First-principles data

DFT-PBEsol predicts that Si on Cu's site at the 1/2⟨110⟩ 60° dislocation in Cu (Fm-3m) (Burgers vector 1/2⟨110⟩, line along ⟨110⟩, glide plane (111), one defect per 7.6 Å of line) has a distance from Si to its nearest atom (in the bulk) of 2.51 Å and a Löwdin charge of Si (in the bulk) of -1.06 e. DFT-r2SCAN gives aluminum impurity at the CSL Σ5 (210)[001] symmetric tilt boundary in fcc iridium (one impurity atom per 0.83 nm²) (remark: this method missed its lab check) a segregation energy from a substitutional site in bulk Ir (negative if bound) (most stable site) of -0.41 eV. transition-state theory on r²SCAN+rVV10 gives the reaction SiCl2(g) + Cl* → SiCl3* (insertion in a surface bond) at a surface Si atom on Si(001)-2x1:Cl containing one C atom in the subsurface position right below the reaction site (slab model with a 2.36 nm² lateral cell) (remark: not checked against measurements) a log10 of the rate of crossing the barrier in s⁻¹ (from the gas at 1 Torr, per free site, 400 °C) of 0.5, a log10 of the rate of crossing the barrier in s⁻¹ (from the gas at 1 Torr, per free site, 600 °C) of 0.7, a log10 of the rate of crossing the barrier in s⁻¹ (from the gas at 1 Torr, per free site, 800 °C) of 0.8, a log10 of the rate of crossing the barrier in s⁻¹ (from the gas at 1 Torr, per free site, 1000 °C) of 1.0, a log10 of the rate constant of crossing the barrier in s⁻¹ (from the adsorbed state, 400 °C) of 9.2 and a log10 of the rate constant of crossing the barrier in s⁻¹ (from the adsorbed state, 600 °C) of 9.7. B2GP-PLYP-D3(BJ)//ωB97X-D3(BJ) gives the gas-phase dissociative electron attachment e⁻ + Zr(NMe2)(OH) → Zr(NMe2) + OH⁻ (remark: not checked against measurements; a ground state's spin is unsure) a thermochemical threshold energy at 0 K of 3.71 eV. RPBE ΔSCF on r²SCAN+rVV10 geometries predicts that a C atom (in a molecule with no bond to the surface; bonded to 3 H and N; one of 3 alike) of intact adsorbed NMe3 on O/TiN(111) (1 ML in bulk-continuation N sites, 1/3 of the O present as OH) (adsorbed at an areal density of 1.08/nm²) (remark: its lab check passed, but had no case like this; an idealized termination; the hole is probably overscreened in this small cell; a charge-transfer final state, so the main line may lie higher) has a core-level C 1s binding energy (from the Fermi level, calibrated to one measured line) of 287.50 eV. transition-state theory on r²SCAN+rVV10 predicts that the reaction O-H* + Hf(NMe2)4 → O-Hf(NMe2)3* + HNMe2 (Hf(NMe2)4 = tetrakis(dimethylamido)hafnium) at a full inhibitor layer of bis(dimethylamino)dimethylsilane (bound by SiMe2(NMe2)2 + H* → SiC4H12N* + C2H7N; 1.4 per nm²), less one molecule per cell, on Cu2O(100) with 5.6 bridging OH per nm² (a model of copper's native oxide) (1.43 nm² cell, gas at 10 Pa) (remark: not checked against measurements; an unconfirmed saddle; with estimated vibrations) has a Arrhenius activation energy of the reaction from the adsorbed state (250 °C) of 0.09 eV, a log10 of the prefactor of the reaction from the adsorbed state in s⁻¹ (250 °C) of 13.1, a log10 of the rate constant of the reaction from the adsorbed state in s⁻¹ (250 °C) of 12.2, a log10 of the reverse rate constant in s⁻¹ (250 °C) of 3.6 and a log10 of the reaction probability per collision (250 °C) of 0.0. DFT (LDA) predicts that perovskite LaAlO3 ((110) film at -2% biaxial strain, space group Imma, pseudocubic axes a ≤ b, single domain at 0 K and fixed strain) (remark: not checked against measurements) has a mean static permittivity of 22.3, a static permittivity normal to the film of 23.2, a static permittivity along a of 22.9, a static permittivity along b of 22.9 and a static permittivity along c of 21.2. r²SCAN+rVV10 gives the reaction CH3O3S* + H* → MeSO3H at a full inhibitor layer of methanesulfonic acid (bound by MeSO3H + OH* → CH3SO3* + H2O; 4.2 per nm²) on non-crystalline HfO2 with 6.7 surface OH groups per square nanometer (1.19 nm² of surface per supercell) (remark: this method missed its lab check on layers' densities and losses; a higher saddle may lie on the way; one patch of a glass that a learned potential made) an activation barrier of 1.34 eV. HISS gives N on O's site in amorphous In-Zn oxide (In:Zn = 2:1) (at an O site originally bonded to In at 2.07 Å, In at 2.15 Å, In at 2.23 Å, In at 2.52 Å) (remark: a learned potential made the glass; not checked against measurements, and a related check on crystals missed; one site in one model) a reaction energy of filling the O vacancy (negative if favourable) (from ½N2, charge 0 when empty and -1 when filled, Fermi level at the conduction band minimum) of 1.02 eV and a reaction energy of filling the O vacancy (negative if favourable) (from ½N2, charge +2 when empty and -1 when filled, Fermi level at the conduction band minimum) of -0.05 eV. rev-vdW-DF2 gives CH3NH* → CH2NH* + H* on the Si-terminated (10-11) surface of hexagonal MoSi2 (remark: not checked against measurements) a reaction energy (each species adsorbed separately) of 0.18 eV. DFT-r2SCAN gives an In atom (bonded to 6 O; 3.94 Å from the defect) at interstitial H (charge -1; as H on metal; nearest metals Zn at 1.7 Å, In at 1.9 Å, Zn at 2.4 Å, In at 3.1 Å and Ga at 3.5 Å) in amorphous InGaZnO4 (remark: not checked against measurements; a learned potential made the glass; usually not the lowest form at this charge; without the cell's charged background, about 0.2 eV higher per unit of positive charge; with the core hole its sign may differ) an initial-state In 1s binding-energy shift (relative to its element's mean in the defect-free film) of 0.27 eV and an initial-state In 1s binding-energy shift (relative to the same atom without the defect) of -0.09 eV. DFT-r2SCAN predicts that a vacant Ge site at the Shockley partial with a 90° angle between line and Burgers vector in germanium (Fd-3m) (Burgers vector 1/6⟨112⟩, line along ⟨110⟩, glide plane (111), core structure: glide set, with the double-period reconstruction, one defect per 16.1 Å of line) (remark: this method missed its lab check in Si) has a binding energy to the dislocation (positive if they attract, Fermi level 0.02 eV above the valence band) of 1.47 eV and a binding energy to the dislocation (positive if they attract, Fermi level 0.24 eV above the valence band) of 1.40 eV. rev-vdW-DF2 predicts that atomic H adsorbed on Mo(321) precovered with 16.2 Si per nm² (1.11 nm² cell) (remark: this method missed its lab check on clean surfaces) has a formation energy (against H2(g)) of -0.17 eV and a change in adsorption energy from the clean surface (positive if weaker) of 0.60 eV. DFT-r2SCAN gives a free-standing [010] NW (diameter 0.75 nm) of rhodium silicide (Pnma) (10 atoms per unit cell, composition Rh5Si5, T = 300 K, transport along the wire axis) (remark: not checked against measurements; magnetic here, unlike the bulk, perhaps spuriously; functionals differ widely on its moments; its moments gain little, and may vanish with more k-points) a ballistic conductance of 2.72 G₀, a ballistic conductance per cross-sectional area of 0.476 ×10¹⁵ S/m², a ratio to the bulk's ballistic conductance per area of 1.26, a ratio to the bulk's conductivity (at the same constant relaxation time) of 0.915 and a share of the ballistic conductance in the majority spin channel of 46 %. ωB97M-V//ωB97X-D3(BJ) gives the gas-phase dissociation MoH3⁺ (rearranged) → MoH2 + H⁺ (remark: not checked against measurements) a dissociation energy at 0 K of 8.41 eV. r²SCAN+rVV10 gives a surface Si atom (bonded to H and 3 O; 1.4 Å below the adsorbate-free surface's top heavy atom) beside reacted SiHMe3 (split into C3H9Si (on O) and H (on Si)) on dehydrated amorphous SiO2 with strained, exposed Si sites and 1.4 free OH/nm² (adsorbed at an areal density of 0.69/nm²) (remark: one small patch, and a learned potential made the glass; the surface is metastable, as it has a lower form; other products may be lower) a bond length Si-H of 1.47 Å, a shortest bond length Si-O of 1.62 Å and a longest bond length Si-O of 1.64 Å. LAK on r²SCAN geometries predicts that an O atom (bonded to 4 In; 2.52 Å from the defect) at an O vacancy (charge +2; the missing O was bonded to 4 In; nearest metals In at 2.3 Å, In at 2.3 Å, In at 2.3 Å, In at 2.5 Å and In at 3.3 Å) in amorphous In-Zn oxide (In:Zn = 1:1) (remark: such values missed their lab check; a learned potential made the glass; the structure isn't a minimum in HSE06; includes a lasting rearrangement of the glass) has a quadrupole coupling C_Q of ¹⁷O of 2.03 MHz. PBE0-D3(BJ)//ωB97X-D3(BJ) gives the electron-induced cleavage of a free TaCl5(AsH3) molecule into neutral TaCl5, the AsH3⁺ fragment ion and 2 outgoing electrons (remark: not checked against measurements) a thermochemical threshold energy at 0 K of 10.23 eV. scalar-relativistic ωB97M-V gives an isolated neutral C–Au atom pair (lowest-energy electronic solution found, vs. two non-interacting atoms) (remark: not checked against measurements) an interaction energy (0.2 Å apart) of 7470.8 eV, an interaction energy (0.25 Å apart) of 4610.2 eV, an interaction energy (0.3 Å apart) of 3020.3 eV, an interaction energy (0.35 Å apart) of 2038.2 eV, an interaction energy (0.4 Å apart) of 1417.4 eV and an interaction energy (0.45 Å apart) of 1016.3 eV. optB86b-vdW on r²SCAN geometries predicts that vacancy-assisted Ta migration in nickel monoaluminide (Pm-3m) (Ni-site substitutional–vacancy pair, vacancy also on the Ni site) (remark: not checked against measurements; an upper bound; activation energies built on it missed their lab check) has a migration barrier (in all three dimensions) of 2.49 eV and a top of the highest hop in which the guest moves (above the lowest guest-vacancy pair) of 1.58 eV. r²SCAN+rVV10 gives a freestanding (001)-oriented Hf0.5Zr0.5O2 thin film 6 cation layers thick, cut from the ferroelectric orthorhombic Pca2_1 phase (polar axis c, Hf and Zr in alternate planes, with 1 × (O replaced by NH) on each face per 26 Å² cell, faces named by its polarization as cut) (remark: not checked against measurements; the film left that phase as it relaxed, and what it became depends on the search; sensitive to the arrangement of H) a vacuum level at the polarization's positive face minus that at its negative face of 0.32 eV. HSE06 on r²SCAN geometries predicts that an O atom (bonded to 1 In and 2 Ga at 1.87 to 2.33 Å) in amorphous mixed oxide of indium, gallium and zinc in the atomic proportions 2:2:1 (defect-free, melt-quenched sample 3) (remark: such values missed their lab check; a learned potential made the glass) has a quadrupole coupling C_Q of ¹⁷O of 3.92 MHz. DFT (LDA) gives P21/c Hf0.5Zr0.5O2 co-doped with 12.5% Gd and 6.25% Si on the cation sublattice, charge-compensated by vacancies on 3.12% of O sites (stress-free, Hf13Zr13Gd4Si2O62 SQS supercell, one configuration) (remark: not checked against measurements) a shortest edge of the pseudocubic cell of 5.168 Å, a middle edge of the pseudocubic cell of 5.169 Å and a longest edge of the pseudocubic cell of 5.232 Å. When PtSi (Pnma) is measured, the work function is 5.4 eV (300 K). optB88-vdW//rev-vdW-DF2 gives the platinum silicide (100) surface (Pnma) (outer planes as cut: Pt/Pt/Si/Si at depths of 0.0/0.1/1.0/1.9 Å, axes: 5.7 × 3.6 × 6.0 Å) (remark: not checked against measurements) a work function of 5.47 eV. r²SCAN+rVV10 predicts that a surface O atom (bonded to 2 H and Ga; donating 2 H bonds to O; level with the surface's top heavy atom; one of 3 alike) of GaN(0001) slab with a mixed top termination of 75% Ga–OH and 25% Ga–H2O (remark: the slab has an unscreened polarization field; the surface is metastable, as it has a lower form) has a shortest bond length O-H of 1.01 Å, a longest bond length O-H of 1.02 Å, a bond length O-Ga of 1.94 Å and a shortest hydrogen-bond length from H to its acceptor (donated to O) of 1.66 Å. r²SCAN+rVV10 gives the reaction O-H* + Mo(cht)(CO)3 → O-Mo(CO)3(cht·H)* (Mo(cht)(CO)3 = tricarbonyl(cycloheptatriene)molybdenum) on amorphous Ta2O5 with 4.7 OH per nm² (1.27 nm² cell) (remark: this method missed its lab check on barriers; one patch of a glass that a learned potential made; the saddle may be that of another motion; the slab has a lower form) an activation barrier (from the adsorbed state) of 1.19 eV and a transition-state energy (relative to the separated reactants) of -0.22 eV. PBEsol at r²SCAN's lattice predicts that the C-N pair (C_i–N_i) in diamond cubic silicon (Fd-3m) (charge -1, Cs symmetry, local vibrational mode: the 3rd highest of 6) has a harmonic wavenumber (64-site cell, one k-point) of 782 cm-1. PBE0-D3(BJ)//ωB97X-D3(BJ) gives gaseous Ir(OH) (name: hydroxoiridium) (remark: the singlet is spin-contaminated, so the true gap is probably about twice this) an electronic energy of the singlet relative to the triplet of 0.27 eV. r²SCAN-D4//PBE0-D3(BJ) predicts that the gas-phase reaction W(NEt2)6 → W(NEt2)5 + NEt2 (remark: not checked against measurements) has a bond dissociation enthalpy at 298 K of 179.2 kJ/mol. transition-state theory on rev-vdW-DF2//r²SCAN+rVV10 gives the reaction RuO3(OH)* + H2 → (RuO3(OH)·H2)* (with its H-H bond parted) on AlN(0001), with NH2 on three in four of the top Al atoms and NH3 on the rest, carrying the product of N-H* + RuO4 → N-RuO3(OH)* (1.00 nm² cell, gas at 10 Pa) (remark: not checked against measurements; a higher saddle may lie on the way; a structure isn't fully relaxed; the polar slab has an unscreened field; the reference surface relaxed to a lower form; the surface rearranged as it relaxed) a log10 of the reverse rate constant in s⁻¹ (250 °C) of -9.5. ωB97M-V//ωB97X-D3(BJ) gives the gas-phase dissociation MoCpH(CO)2⁺ → MoCp(CO)2⁺ + H (remark: not checked against measurements; a ground state's spin is unsure) a dissociation energy at 0 K of 2.46 eV. scalar-relativistic r²SCAN gives an isolated pair of neutral Cl and Xe atoms (lowest electronic state found, the interaction energy over the bare nuclei's repulsion) (remark: not checked against measurements) a screening function (0.6 Å apart) of 0.0440, a screening function (0.7 Å apart) of 0.0310, a screening function (0.8 Å apart) of 0.0228, a screening function (0.9 Å apart) of 0.0173, a screening function (1 Å apart) of 0.0133 and a screening function (1.1 Å apart) of 0.0102.